First-principles data

## HfZrAg(110) surface (space group #123), slab thickness = 9.0 Å
vdW-DF-cx results
DOS within ~0.2 eV of E_F: 1.306 states/eV per atom

## Sc₆SbSe₅(010) surface (space group #12), slab thickness = 5.8 Å
r²SCAN results
DOS within ~0.2 eV of E_F: 0.685 states/eV per atom

## Pd₂AuIn₂ (space group #127)
v2-sregTM results
DOS within ~0.2 eV of E_F: 0.327 states/eV per atom

## Ag₂Cu₇(101) surface (space group #139), slab thickness = 10.9 Å
r²SCAN results
DOS within ~0.2 eV of E_F: 0.287 states/eV per atom

## NbMo2 (space group I4/mmm), (001) surface, 9.5 Å film
LDA results
DOS within ~0.2 eV of E_F: 1.649 states/eV per atom

## Ta₄AuC₂As(112̄0) surface (space group #187), slab thickness = 6.5 Å
GGA-PBEsol results
DOS within ~0.2 eV of E_F: 0.616 states/eV per atom

## NbMoCo₄(101̄0) surface (space group #164), slab thickness = 12.1 Å
GGA-PBEsol results
DOS within ~0.2 eV of E_F: 1.393 states/eV per atom
DOS spin polarization near E_F: -5.05 %
largest local magnetic moment (spin contribution): 1.061 μ_B

## Ag₃Cu, (110)-cut slab, ≈8-Å-thick layer, film plane {100} in the underlying cubic frame, outermost Ag exchanged for Au
GGA-PBEsol results
remark: doubtful
DOS within ~0.2 eV of E_F: 0.336 states/eV per atom